First-principles data

Within r2SCAN+D3(BJ), Te2As2S (R-3m) (at 1 GPa) is found to have a cell volume per atom of 24.7 Å³ per atom.